Simulation summary

GGA-PBEsol run on InSc2C MAX phase finished: G = 57 GPa, Young modulus = 141 GPa